Calculated properties

- amorphous oxide of In and Zn in the atomic ratio 1:3, Zn atom (bonded to 4 O; to 5 O without the defect; 3.48 Å from the defect) at an O vacancy with one H 3.0 Å away (charge -1; as H on metal; the missing O was bonded to 1 In and 3 Zn; the metals nearest to the vacant site are Zn at 1.4 Å, Zn at 1.5 Å, In at 2.1 Å, Zn at 2.5 Å and Zn at 3.2 Å): LAK on r²SCAN geometries (remark: such values missed their lab check; a learned potential made the glass; it may ionize in a larger cell; metals trap two of the electrons, and in HSE06 such forms are almost never as stable as charge +1) electric quadrupole interaction constant C_Q(⁶⁷Zn) 31.6 MHz
- amorphous In-Zn oxide (In:Zn = 1:2), Zn atom (neighbours O at 1.94, 1.96 and 2.01 Å; H at 1.66 Å; nearest metal Zn at 2.58 Å; 1.66 Å from the defect) at interstitial H (charge -1; as H on metal; nearest metals Zn at 1.7 Å, Zn at 1.7 Å, Zn at 2.6 Å, Zn at 2.7 Å and Zn at 2.9 Å): DFT (r2SCAN) (remark: such values missed their lab check; a learned potential made the glass; usually not the lowest form at this charge; includes a lasting rearrangement of the glass) electric quadrupole interaction constant C_Q(⁶⁷Zn) 18.7 MHz, ηQ 0.64
- amorphous indium gallium zinc oxide with an atomic ratio of In:Ga:Zn = 2:1:2, Zn atom (bonded to 3 O and 1 H; to 4 O without the defect; 1.69 Å from the defect) at an O vacancy holding one H (charge -1; as H on metal; the missing O was bonded to 2 In and 2 Zn; nearest metals In at 2.0 Å, Zn at 2.0 Å, In at 2.1 Å, Zn at 2.3 Å and Ga at 3.4 Å): LAK on r²SCAN geometries (remark: such values missed their lab check; a learned potential made the glass; it may ionize in a larger cell; metals trap two of the electrons, and in HSE06 such forms are almost never as stable as charge +1) electric quadrupole interaction constant C_Q(⁶⁷Zn) 32.4 MHz
- amorphous oxide of Ga and Zn in the atomic ratio 1:5, Zn atom (bonded to 4 O; 3.72 Å from the defect) at an O vacancy holding one H (charge +1; as H on metal; the missing O was bonded to 2 Ga and 1 Zn; nearest metals Ga at 1.7 Å, Zn at 2.0 Å, Ga at 2.9 Å, Zn at 3.1 Å and Ga at 3.4 Å): DFT (r2SCAN) (remark: such values missed their lab check; a learned potential made the glass) electric quadrupole interaction constant C_Q(⁶⁷Zn) 27.5 MHz, ηQ 0.38